First-principles data

r²SCAN predicts that Ca2CoSn2 [C2/m] has a Ca 3d contribution to N(EF) in states per eV per Ca atom of 0.28, a Co 3d contribution to N(EF) in states per eV per Co atom of 0.73, a Sn 5s contribution to N(EF) in states per eV per Sn atom of 0.019 and a Sn 5p contribution to N(EF) in states per eV per Sn atom of 0.39.

r²SCAN gives IrRhZn6 [Pmm2] a Rh 4d contribution to N(EF) in states per eV per Rh atom of 0.52, an Ir 5d contribution to N(EF) in states per eV per Ir atom of 0.55 and a Zn 3d contribution to N(EF) in states per eV per Zn atom of 0.009.

r²SCAN gives In5La6Sn [Immm] a La 5d contribution to N(EF) in states per eV per La atom of 0.40, a La 4f contribution to N(EF) in states per eV per La atom of 0.075, an In 5s contribution to N(EF) in states per eV per In atom of 0.053, an In 5p contribution to N(EF) in states per eV per In atom of 0.22, a Sn 5s contribution to N(EF) in states per eV per Sn atom of 0.051 and a Sn 5p contribution to N(EF) in states per eV per Sn atom of 0.20.

r²SCAN predicts that Pd3Rh3Ta2 [Pmmm] has a Ta 5d contribution to N(EF) in states per eV per Ta atom of 0.16, a Rh 4d contribution to N(EF) in states per eV per Rh atom of 0.63 and a Pd 4d contribution to N(EF) in states per eV per Pd atom of 0.39.

r2SCAN+U gives CoO6PdSr2 [P-1] a Sr 4d contribution to N(EF) in states per eV per Sr atom of 0.10, a Co 3d contribution to N(EF) in states per eV per Co atom of 0.24, a Pd 4d contribution to N(EF) in states per eV per Pd atom of 1.71 and an O 2p contribution to N(EF) in states per eV per O atom of 0.88.

r²SCAN gives CaRu2CP [Cmcm] a Ca 3d contribution to N(EF) in states per eV per Ca atom of 0.21, a Ru 4d contribution to N(EF) in states per eV per Ru atom of 0.67, a C 2p contribution to N(EF) in states per eV per C atom of 0.13 and a P 3p contribution to N(EF) in states per eV per P atom of 0.16.

r²SCAN gives In5Mg4Sn2 [P2/m] an In 5s contribution to N(EF) in states per eV per In atom of 0.10, an In 5p contribution to N(EF) in states per eV per In atom of 0.36, a Sn 5s contribution to N(EF) in states per eV per Sn atom of 0.071 and a Sn 5p contribution to N(EF) in states per eV per Sn atom of 0.49.

r²SCAN predicts that IrTiVW [F-43m] has a Ti 3d contribution to N(EF) in states per eV per Ti atom of 0.15, a V 3d contribution to N(EF) in states per eV per V atom of 0.27, a W 5d contribution to N(EF) in states per eV per W atom of 0.14 and an Ir 5d contribution to N(EF) in states per eV per Ir atom of 0.10.

r²SCAN gives AlCuN2Ti4 [P-6m2] a Ti 3d contribution to N(EF) in states per eV per Ti atom of 0.81, a Cu 3d contribution to N(EF) in states per eV per Cu atom of 0.21, an Al 3p contribution to N(EF) in states per eV per Al atom of 0.12 and a N 2p contribution to N(EF) in states per eV per N atom of 0.053.

r²SCAN gives CaGe3Pt4Sr2 [P-4m2] a Sr 4d contribution to N(EF) in states per eV per Sr atom of 0.44, a Ca 3d contribution to N(EF) in states per eV per Ca atom of 0.34, a Pt 5d contribution to N(EF) in states per eV per Pt atom of 0.36, a Ge 4s contribution to N(EF) in states per eV per Ge atom of 0.044 and a Ge 4p contribution to N(EF) in states per eV per Ge atom of 0.63.

r²SCAN predicts that ScSiZr [P-62m] has a Sc 3d contribution to N(EF) in states per eV per Sc atom of 0.78, a Zr 4d contribution to N(EF) in states per eV per Zr atom of 1.10 and a Si 3p contribution to N(EF) in states per eV per Si atom of 0.14.

r²SCAN gives Mo5CrSi2 [P-4m2] a Mo 4d contribution to N(EF) in states per eV per Mo atom of 0.50, a Cr 3d contribution to N(EF) in states per eV per Cr atom of 0.84 and a Si 3p contribution to N(EF) in states per eV per Si atom of 0.12.

r²SCAN predicts that Sc3Rh2In [P4/mmm] has a Sc 3d contribution to N(EF) in states per eV per Sc atom of 0.44, a Rh 4d contribution to N(EF) in states per eV per Rh atom of 0.30, an In 5s contribution to N(EF) in states per eV per In atom of 0.040 and an In 5p contribution to N(EF) in states per eV per In atom of 0.37.

r2SCAN+rVV10 predicts that RhPtBi6 [C2/m] has a Rh 4d contribution to N(EF) in states per eV per Rh atom of 0.80, a Pt 5d contribution to N(EF) in states per eV per Pt atom of 0.45, a Bi 6s contribution to N(EF) in states per eV per Bi atom of 0.096 and a Bi 6p contribution to N(EF) in states per eV per Bi atom of 0.40.

r²SCAN predicts that Hf3InN2 [P6_3/mmc] has an In 5s contribution to N(EF) in states per eV per In atom of 0.018, an In 5p contribution to N(EF) in states per eV per In atom of 0.099, a Hf 5d contribution to N(EF) in states per eV per Hf atom of 0.65 and a N 2p contribution to N(EF) in states per eV per N atom of 0.084.

r2SCAN+U gives F8FePd2 [C2/m] a Fe 3d contribution to N(EF) in states per eV per Fe atom of 0.014, a Pd 4d contribution to N(EF) in states per eV per Pd atom of 0.42 and a F 2p contribution to N(EF) in states per eV per F atom of 0.034.

r²SCAN gives Sc4Al3Ge [Pmm2] a Sc 3d contribution to N(EF) in states per eV per Sc atom of 1.11, an Al 3p contribution to N(EF) in states per eV per Al atom of 0.37, a Ge 4s contribution to N(EF) in states per eV per Ge atom of 0.008 and a Ge 4p contribution to N(EF) in states per eV per Ge atom of 0.14.

r²SCAN predicts that BaPd4In6 [P-6m2] has a Ba 5d contribution to N(EF) in states per eV per Ba atom of 0.38, a Pd 4d contribution to N(EF) in states per eV per Pd atom of 0.20, an In 5s contribution to N(EF) in states per eV per In atom of 0.075 and an In 5p contribution to N(EF) in states per eV per In atom of 0.29.

r²SCAN predicts that Pt2SiTi [Cmcm] has a Pt 5d contribution to N(EF) in states per eV per Pt atom of 0.27, a Ti 3d contribution to N(EF) in states per eV per Ti atom of 1.12 and a Si 3p contribution to N(EF) in states per eV per Si atom of 0.23.

r²SCAN gives ordered CaMg0.5Zn0.5 [P4/mmm] a Ca 3d contribution to N(EF) in states per eV per Ca atom of 0.73 and a Zn 3d contribution to N(EF) in states per eV per Zn atom of 0.004.

r²SCAN predicts that Ba2Au3Zn4In [P-4m2] has a Ba 5d contribution to N(EF) in states per eV per Ba atom of 0.87, an Au 5d contribution to N(EF) in states per eV per Au atom of 0.058, a Zn 3d contribution to N(EF) in states per eV per Zn atom of 0.006, an In 5s contribution to N(EF) in states per eV per In atom of 0.054 and an In 5p contribution to N(EF) in states per eV per In atom of 0.75.

r²SCAN gives Ba3Cu17AgP6 [C2/m] a Ba 5d contribution to N(EF) in states per eV per Ba atom of 0.20, a Cu 3d contribution to N(EF) in states per eV per Cu atom of 0.095, an Ag 4d contribution to N(EF) in states per eV per Ag atom of 0.020 and a P 3p contribution to N(EF) in states per eV per P atom of 0.32.

r²SCAN gives Ir2NiTi [P4/mmm] a Ti 3d contribution to N(EF) in states per eV per Ti atom of 0.23, a Ni 3d contribution to N(EF) in states per eV per Ni atom of 0.51 and an Ir 5d contribution to N(EF) in states per eV per Ir atom of 0.60.

r²SCAN predicts that Ag4Nd3Sn4 [Immm] has a Nd 5d contribution to N(EF) in states per eV per Nd atom of 0.37, an Ag 4d contribution to N(EF) in states per eV per Ag atom of 0.038, a Sn 5s contribution to N(EF) in states per eV per Sn atom of 0.012 and a Sn 5p contribution to N(EF) in states per eV per Sn atom of 0.19.